- Hf3S4Se2, sheet, biaxial strain ε_∥ = -1.5%: r2SCAN meta-GGA ionisation energy 6.13 eV
- Na2CuMnF7 in Imma: r2SCAN meta-GGA magnetic moment per atom 0.27 μB per atom